First-principles data

Task: estimate the harmonic transition-state theory on optB88-vdW//rev-vdW-DF2 result for SiH₂Cl₂* → SiHCl₂* + H* on Br-precovered, Si-terminated tetragonal WSi₂(112) (6.4 Br/nm²) (1.24 nm² cell) (remark: the same calculation in rev-vdW-DF2 missed its lab check on clean surfaces' barriers; the surface itself rearranges; an adsorbed state may be short-lived; the layer has a lower arrangement that the search missed; the barrier may be too high, as the path starts above the reactants' lowest state; the layer rearranges into a higher form than its reference, and a lower one may exist).
Answer: log10 of the rate constant of the forward reaction in s⁻¹ at 200 °C -4.9, log10 of the rate constant of the forward reaction in s⁻¹ at 300 °C -2.0 and log10 of the rate constant of the forward reaction in s⁻¹ at 400 °C 0.1

Task: estimate the optB86b-vdW on r2SCAN geometries result for the Re_Nb defect in NbAl₃ (I4/mmm) (remark: not checked against measurements).
Answer: Re impurity formation energy, referenced to bulk Re and bulk Nb 1.23 eV

Q: What does harmonic transition-state theory on rev-vdW-DF2 give for the reaction Ru(Cp)* → Ru(cyclo[CCHCHCHCH])* + H* on Al/Ru-terminated RuAl(110) (remark: this method missed its lab check on barriers; an adsorbate's ring lies on the surface, and has nearly left its metal)?
A: The log10 of the site-normalized backward rate constant in s⁻¹ at unit coverages, 300 °C is 3.8.

Task: estimate the HSE06-D3(BJ)//r2SCAN+rVV10 result for the reaction ZrCp(NMe2)3 → Zr(C5H5)(NMe2)2* + NMe2* (dissociative adsorption) on clean Si(100) with a buckled-dimer p(2×2) reconstruction (1.18 nm² cell) (remark: crowded by its periodic images; its k-points omit Γ, so the gap may be too wide).
Answer: computed energy gap of the thin slab including surface states at the reaction's saddle point 0.97 eV

Q: What does rev-vdW-DF2 give for the transition state for diffusion of Si into the Al-terminated Al3Ti(110) surface (1.4 Si atoms/nm², between its most stable site up to 2.15 Å deep and that 2.15 to 5 Å deep) (remark: the saddle leads to a state with a displaced host atom)?
A: The lower frequency of the two Si modes orthogonal to the reaction coordinate in a rigid host is 220 cm^-1 and the Si vibrational frequency (higher of two transverse modes, frozen lattice) is 375 cm^-1.

Task: estimate the RPBE//rev-vdW-DF2 result for the reaction 2 MoF6(g) + 4 (CH3)2NNH2(g) → Mo2N(s) + 4 CH3NCH2(g) + 3/2 N2(g) + 12 HF(g) (remark: this method missed its lab check, putting depositions too far uphill).
Answer: ΔEel for the reaction 2.68 eV, ΔG_rxn (200 °C, each gas at 1 bar) -6.30 eV, ΔG_rxn (300 °C, each gas at 1 bar) -7.99 eV and ΔG_rxn (400 °C, each gas at 1 bar) -9.68 eV

Q: What does r2SCAN with semicore states give for an O atom (bonded to 2 Ga and 1 Zn at 1.84 to 1.95 Å) (the lower in coupling of 2 such) in amorphous Ga-Zn oxide (Ga:Zn = 1:2) (defect-free, quenched sample 4) (remark: such values missed their lab check; a learned potential made the glass)?
A: The ¹⁷O quadrupolar coupling constant C_Q is 3.84 MHz.

Q: What does DFT (r2SCAN) give for As on Te's site next to P on Te's site in zinc-blende CdTe (F-43m) (charge +2, C1 symmetry, further mode above the host's phonon bands: the 4th highest of 4 calculated, largest on a Te with 4 Cd as neighbours) (remark: the defect has a further local mode, which wasn't calculated)?
A: The harmonic wavenumber ν̃ is 170 cm^-1.

Q: What does DFT-PBEsol give for tetragonal (P42/nmc) HfO2 with Si on 3.12% of the cation sites and Sn on 3.12% of the cation sites (stress-free, one quasi-random Hf30SiSnO64 cell) (remark: not checked against measurements; the tetragonal cell is distorted, and is tetragonal only on average)?
A: The computed band gap (counting any defect levels) is 3.96 eV.

Q: What does rev-vdW-DF2 give for ZnEt2 adsorbed on bare tetragonal W2N(001), of the β-Mo2N type (coverage 0.68 per nm², intact) (remark: the surface is metastable, as it has a lower form; at best metastable, as a reacted form is lower in r2SCAN+rVV10)?
A: The d_min(Zn_ads-W_surf) is 2.67 angstrom.

Task: estimate the PBEsol ΔSCF on HSE06 geometries result for an O atom (bonded to 2 Zr at 2.06 to 2.22 Å and 2 Hf at 2.11 to 2.38 Å; 2.7 Å from the defect's centre; 2.9 Å into the orthorhombic Hf0.5Zr0.5O2 from the interface) at an O vacancy (charge +2; 4.5 Å into the orthorhombic Hf0.5Zr0.5O2 from the interface) in a stack of orthorhombic Hf₀.₅Zr₀.₅O₂(100) slab supported on non-crystalline SiO₂ (remark: atoms' shifts narrowly missed their lab check; one small model of the interface; the alloy is an ordered stand-in).
Answer: ΔEB(O 1s) relative to the mean defect-free o-Hf₀.₅Zr₀.₅O₂ line 0.62 eV, initial-state component of the O 1s BE shift with respect to the mean line in undefected orthorhombic Hf₀.₅Zr₀.₅O₂ 0.55 eV and total minus initial-state O 1s binding-energy shift, both referenced to the average inside orthorhombic Hf₀.₅Zr₀.₅O₂ without the defect 0.07 eV

Task: estimate the r2SCAN+rVV10//rev-vdW-DF2 result for the elementary step CH₃CH(CH₃)OH* → CH₃CH(CH₃)O* + H* on F-covered Ru(0001) with 11.8 preadsorbed F atoms per nm² (1.02 nm² cell) (remark: the same calculation in rev-vdW-DF2 missed its lab check on clean surfaces' barriers).
Answer: activation barrier relative to the adsorbed reactant 2.24 eV, TS energy vs. gas-phase reactant 0.57 eV and difference in gas-referenced transition-state energy between the covered and clean surfaces (covered − clean) 0.92 eV

Q: What does HSE06 on r2SCAN geometries give for an O atom (bonded to 4 Zn; to 3 Zn without the defect; 3.58 Å from the defect) at interstitial H (charge +1; as a hydroxyl; nearest metals Ga at 2.4 Å, Zn at 2.5 Å, Zn at 2.6 Å, Ga at 2.7 Å and Ga at 3.0 Å) in amorphous gallium-zinc oxide (2:1 Ga:Zn) (remark: such values missed their lab check; a learned potential made the glass; includes a lasting rearrangement of the glass)?
A: The ¹⁷O quadrupolar coupling constant C_Q is 2.53 MHz.

Task: estimate the r2SCAN+rVV10 on rev-vdW-DF2 geometries result for an ordered monolayer of the phosphonic acid C12H24F3O3P (R-PO(OH)2 → RPO3H* + ½ H2, R = 12,12,12-trifluorododecyl) on bare (100) surface of TiN (3.2 molecules per nm², 2 per cell) (remark: this kind of calculation missed its lab check; such changes were mostly too negative).
Answer: ΔΦ 1.62 eV

Task: estimate the DFT (r2SCAN) result for Ca migration by the vacancy mechanism in V2N (P-31m) (on V's site, paired with a vacancy of V) (remark: not checked against measurements).
Answer: vacancy–solute binding energy, positive for attraction 1.37 eV

Q: What does hybrid DFT (HSE06) give for a nearest-neighbor N_O–F_O pair in α-Al₂O₃ (charge -1, spin 1/2, about C1 symmetry, nucleus: F with 3 Al at 1.75 to 2.10 Å, part of the defect, 2.41 Å from the atom with the most spin) (remark: this charge is never the stable one)?
A: The net spin within the atom's Voronoi cell is 0.147 electrons, the PAW-sphere s spin population of the atom is 0.017 electrons and the p-projected spin magnetization within the atom's PAW sphere is 0.034 electrons.